DFT results

Randomly placed Sn atoms on Al sites in CuAl2 [I4/mcm] (6.2 per 100 lattice sites, or 9% of the Al sites, atoms at rest, averaged over directions) was studied in r²SCAN + Kubo-Greenwood on PBEsol geometries (remark: may be somewhat high, as the method gives the perfect crystal a resistivity too), where its residual resistivity equals 3.9 μΩ cm and its residual resistivity per defect concentration equals 0.63 μΩ cm per % of sites.